## trigonal Sn3C2Ge in #156
PET-OMAD-S (machine-learned potential) results
volume: 20 Å³ per atom

## LiAgO in F-43m
SevenNet-0 (machine-learned potential) results
volume: 13 Å³ per atom

## cubic SnGe5N8 in #216
GGA-PBEsol results
remark: doubtful: it includes the strain energy of another functional's geometry
energy of formation: -0.1 eV per atom

## orthorhombic tantalum germanide TaGe2 in #62
GGA-PBE results
density of states within about 0.4 eV of the Fermi level: 0.460 states/eV per atom